Simulation summary

trimethylsilylated α-cristobalite SiO$_2$(101) (2.4 OSiMe3/nm², 2.4 OH/nm²), surface O atom (bonded to H and Si, and to Al of the adsorbate; 3.3 Å below the adsorbate-free surface's top heavy atom) beside intact adsorbed AlMe2(OiPr), coverage 0.61 per nm²
functional: HSE06 ΔSCF on r2SCAN+rVV10 geometries
remark: its lab check passed, but had no case like this; one of several forms of this termination
O 1s XPS binding energy referred to the vacuum level of the surface before adsorption and calibrated to a single measured peak: 538.83 eV
O 1s BE shift from the substrate signal: 1.60 eV